## Sc$_{2}$SeTe$_{2}$ in R3m
MACE-MPA-0+D3(BJ) (machine-learned potential) results
remark: without LO-TO splitting
top optical phonon: 247 cm-1

## Ge3Si in C2/m
PBE results
remark: without LO-TO splitting
top optical phonon: 446 cm-1